{"compound": "polar Pca2₁ phase of HfO₂ with 6.25 cat.% La and compensating vacancies on 1.56% of O sites", "system": "(111) film with ε_xx = ε_yy = -2% in the film plane, one quasirandom Hf₃₀La₂O₆₃ supercell, monodomain, index 1 for the long axis, index 3 for the polarization direction relative to fluorite", "method": "PBEsol", "remark": "not checked against measurements", "d33,f along the film normal [pm/V]": -7.05}
{"compound": "a 2-atom Ta cluster on monolayer 1T-HfS2", "method": "r2SCAN+rVV10", "remark": "this method missed its lab check; reactions weren't searched for, so a lower one may exist", "energy of the configuration with broken surface bonds relative to the lowest-energy intact one [eV]": -2.12}
{"compound": "gaseous BMe2(OMe)", "system": "name: methoxydimethylborane", "method": "PBE0-D3(BJ)//ωB97X-D3(BJ)", "remark": "not checked against measurements", "ionization energy without geometry relaxation [eV]": 10.15, "adiabatic IE [eV]": 9.39}
{"compound": "Hf in place of one Co atom 3.0 Å below the Co/Si-terminated CoSi(100) surface", "method": "BEEF-vdW on rescaled rev-vdW-DF2 geometries", "remark": "the same calculation in rev-vdW-DF2 missed its lab check on pure metals; the clean slab may be magnetic", "substitution energy of Hf for Co relative to solid Hf and ferromagnetic bulk Co [eV]": 1.70}
{"compound": "InGaZnO₄ quenched into the amorphous state at 3 K ps⁻¹", "system": "In atom (bonded to 6 O; 3.88 Å from the defect) at an O vacancy (charge 0; the missing O was bonded to 1 Ga and 2 Zn; nearest metals Ga at 1.4 Å, Zn at 1.8 Å, Zn at 1.9 Å, Ga at 2.9 Å and Ga at 3.0 Å)", "method": "LAK on r2SCAN geometries", "remark": "such values missed their lab check, which had only other elements; a learned potential made the glass", "¹¹⁵In NQCC (C_Q) [MHz]": 184}
{"compound": "Mg₃Sn", "space_group": "P6₃/mmc, No. 194", "system": "r2SCAN-optimized geometry", "method": "HSE06 + Boltzmann transport with a constant relaxation time", "remark": "the same calculation in r2SCAN missed its lab check on Hall coefficients for a constant mean free path; a component's sign depends on the scattering that is assumed", "ordinary Hall coefficient R_0 at 295 K in a weak field parallel to a (negative for electron-like carriers) [×10⁻¹⁰ m³/C]": -1.22, "ordinary weak-field Hall coefficient at 295 K with the field along the c axis (negative for electron-like carriers) [×10⁻¹⁰ m³/C]": 0.954, "ordinary R_H at 295 K (low-field limit, directional average, negative if electron-like) [×10⁻¹⁰ m³/C]": -0.498}
{"compound": "the reaction MoO2(CH3)Br* → MoO2Br* + CH3* on Mo(110)", "method": "optB88-vdW//rev-vdW-DF2", "remark": "this method puts whole depositions too far uphill", "reaction energy with each species adsorbed separately [eV]": -0.29}
{"compound": "reaction NiO(dmap)* → NiO* + dmap* on Ni(111)", "system": "dmap: 1-dimethylamino-2-propoxide", "method": "harmonic transition-state theory on optB88-vdW//rev-vdW-DF2", "remark": "the same calculation in rev-vdW-DF2 missed its lab check on barriers; the saddle has no imaginary mode on a rigid slab; DFT didn't follow the whole path", "log10(k_f/s⁻¹) at 200 °C": 0.3, "log10(k_f/s⁻¹) at 300 °C": 2.4, "log10(k_f/s⁻¹) at 400 °C": 3.9, "base-10 logarithm of the per-site reverse rate constant in s⁻¹ at 300 °C and unit coverages": 8.3}
{"compound": "adsorbate-free Cu(111) surface", "system": "ordered monolayer of the carboxylic acid C7H5F9O2 (R-COOH → RCOO* + ½ H2, R = 1H,1H,2H,2H-perfluorohexyl), grafting density 2.6 molecules/nm², 1 per simulation cell", "method": "rev-vdW-DF2", "remark": "this kind of calculation missed its lab check; such tilts were far too large", "polar angle of the tail axis measured from the substrate normal [°]": 57}
{"compound": "SiHOH adsorbate on the silicon-terminated (112) face of tetragonal-phase WSi₂", "method": "rev-vdW-DF2", "adsorbate net charge from Bader charge analysis [e]": 0.19, "work-function difference between the surface with and without the adsorbate, one adsorbate per 1.24 nm² [eV]": 0.21, "highest harmonic vibrational frequency of the adsorbate [cm^-1]": 3600}
{"compound": "gas-phase reaction WO2HI → WO2 + HI", "method": "ωB97M-V//PBE0-D3(BJ)", "remark": "not checked against measurements; spin-contaminated", "ΔH(298 K) of reaction [kJ mol⁻¹]": 360.1, "ΔG_rxn at 298 K and 1 bar [kJ mol⁻¹]": 319, "ΔG_rxn at 500 K and 1 bar [kJ mol⁻¹]": 290, "ΔG_rxn at 700 K and 1 bar [kJ mol⁻¹]": 263}
{"compound": "an O vacancy near the interface of Si4O5N2 on Si(001)", "system": "0.6 Å into the amorphous Si4O5N2 from interface 1, at a site bonded to 2 Si", "method": "TASK", "remark": "one site in one model; the same calculation in HSE06 missed its lab check", "effective Hubbard correlation energy U of the defect at charge +1 [eV]": -0.50, "effective Hubbard correlation energy U of the defect at charge 0 [eV]": 2.28, "effective Hubbard correlation energy U of the defect at charge -1 [eV]": 0.61}
{"compound": "solid Zn(C8H11N2)(tBu) (C8H11N2 has SMILES CC(C)N=Cc1ccc[n-]1)", "system": "crystalline molecular solid, P21/c symmetry, primitive-cell Z = 4", "method": "PBE0-D4//rev-vdW-DF2", "remark": "the same calculation in rev-vdW-DF2 missed its lab check on differences between like compounds", "energy of sublimation in the static-lattice approximation [kJ mol⁻¹]": 105.8, "ΔH_sub(298 K) estimated as ΔE_static − 2RT [kJ mol⁻¹]": 100.8, "D4 vdW part of the vibrationless sublimation energy [kJ mol⁻¹]": 108.2}
{"compound": "(530)[001] symmetric tilt CSL boundary (Σ = 17) in B1-phase TiN", "method": "PBEsol", "remark": "not checked against measurements", "σ_GB (grain boundary energy) [J/m^2]": 2.239}
{"compound": "octafluorocyclobutane adsorbed on Si(100)-(2×1), with one F on each dimer atom", "system": "molecular adsorption, coverage 0.85 nm⁻²", "method": "r2SCAN+rVV10", "surface deformation energy [eV]": 0.03, "ΔE_def of the adsorbate [eV]": 0.02, "interaction energy of the deformed adsorbate and surface [eV]": -0.46, "non-local van der Waals contribution to the adsorption energy [eV]": -0.31}
{"compound": "amorphous organosilica (SiCOH) with a quarter of its siloxane linkages replaced by Si-CH₂-Si (represented by Si₃₂C₁₆O₄₈H₃₂)", "system": "reaction Si-O + HCl → Si-Cl + H-O of one molecule with one Si-O bond, for one representative 1.62 Å Si–O bond, attacked Si coordinated by 3 O and 1 C, leaving O by 2 Si, Si–O–Si angle 142°", "method": "r2SCAN+rVV10", "remark": "the glass is a bond-switching model", "zero-point contribution to the precursor-state energy (referenced to the gas-phase molecule and pristine glass) [eV]": 0.06}
{"compound": "thermal ALD of iridium on Ir(211) with IrCp(CO)2 as the precursor, O₃ as the first co-reactant and H₂ as the second", "system": "doses: 10 Pa for 2 s then 100 Pa for 10 s then 100 Pa for 10 s, with 5 s purges", "method": "a mean-field microkinetic model on rev-vdW-DF2 (worse than guessing on published processes)", "remark": "this model missed its lab check; every site acts as a step edge in the model; the precursor already loosens a ligand as it lands; the model has no sink for the precursor's carbon, so any that stays limits growth; the precursor may go on decomposing, so the real window may end far lower; the film may be impure; by-products leave only because the model's crowding weakens their binding; the window has gaps", "low-temperature edge of the ALD window for temperatures scanned from 50 to 400 °C [°C]": 50}
{"compound": "α-quartz silica", "space_group": "P3₂21, No. 154", "system": "N–Al defect pair (N_O–Al_Si), charge +1, spin 1/2, about C1 symmetry, nucleus: O with 1 Si at 1.59 Å and 1 Al at 1.69 Å, 2.61 Å from the atom with the most spin", "method": "HSE06", "isotropic part of the ¹⁷O hyperfine tensor [MHz]": -10.1, "anisotropic ¹⁷O hyperfine coupling constant b (A∥ = a + 2b) [MHz]": -2.13, "¹⁷O quadrupolar coupling constant C_Q [MHz]": -3.06, "EFG asymmetry parameter η": 0.61, "integrated spin magnetization in the atom's Voronoi volume [electrons]": 0.012, "PAW-sphere s spin population of the atom [electrons]": 0.001}
{"compound": "electron-attachment-induced fragmentation of vapor-phase AlClI into AlCl⁻ and neutral I", "method": "B2GP-PLYP-D3(BJ)//ωB97X-D3(BJ)", "remark": "not checked against measurements", "0 K thermochemical limit for the reaction [eV]": 1.52}
{"compound": "cleavage of the HfF₃(AsH₃)–F bond in gas-phase HfF₄(AsH₃)", "method": "B2GP-PLYP-D3(BJ)//ωB97X-D3(BJ)", "remark": "not checked against measurements", "BDE at 0 K [eV]": 7.00}
{"compound": "aqueous Ge-Si scission with F⁻ as the etching species (Ge(SiH₃)(OH)₂-SiH₃ cluster for SiGe)", "system": "3 extra explicit H2O, [etchant] = 1 M, associative pathway", "method": "LC-ωPBE-D3(BJ)/SMD//B3LYP-D4", "remark": "this method missed its lab check", "G(reactant complex) − G(separated reactants) at 25 °C [kJ mol⁻¹]": 29.6, "Gibbs free energy of the first transition state (Ge-F bond formation) relative to the separated reactants at 25 °C [kJ mol⁻¹]": 51.7, "ΔG of the first intermediate (adduct) vs. separated reactants at 25 °C [kJ mol⁻¹]": 45.9, "ΔG(isolated reactants → transition state 2) for cleavage of the Ge–Si bond at 25 °C [kJ mol⁻¹]": 141.6, "second-intermediate free energy referenced to the free reactants (bond broken, entering group bonded to the centre, 25 °C) [kJ mol⁻¹]": 137.8, "G_rel of the 3rd TS (H transfer, T = 25 °C, zero at separated reactants) [kJ mol⁻¹]": 140.6}
{"compound": "gaseous SeH", "system": "name: selenium monohydride", "method": "ωB97M-V//ωB97X-D3(BJ)", "Se 4p weight in the excess-electron MO of the relaxed anion [%]": 99, "rms radius of the anion orbital holding the extra electron after geometry relaxation [Å]": 1.5}
{"compound": "wz-Al₀.₇₅Sc₀.₂₅N with a cation-site Gd concentration of 4.17%", "system": "stress-free, Al₃₄Sc₁₂Gd₂N₄₈ SQS supercell, one configuration, monodomain", "method": "PBEsol", "remark": "not checked against measurements", "piezoelectric coefficient e33 [C m⁻²]": 2.32, "piezoelectric coefficient e31 [C m⁻²]": -0.73, "piezoelectric coefficient e15 [C m⁻²]": -0.31, "thin-film piezoelectric stress constant e31,f (clamped) [C m⁻²]": -2.07}
{"compound": "Ru(0001) (clean surface)", "system": "reaction [C5H6O2]H* + HfCl4 → [C5H6O2]HfCl3* + HCl at a full inhibitor layer of acetylacetone (enol) (bound by Hacac → C5H7O2* + ½ H2; 2.5 per nm²), simulation cell cross-section 1.57 nm²", "method": "r2SCAN+rVV10", "TS bond length of the reacting H–Cl pair [Å]": 1.35, "TS bond length of the reacting Hf–O pair [Å]": 2.16, "TS bond length of the reacting O–H pair [Å]": 1.63, "TS bond length of the reacting Hf–Cl pair [Å]": 2.74}